rVV10 gives an atomically thin sheet of CdCl2-type cobalt chloride (4 ML) an E_vac − E_CBM of 6.1 eV.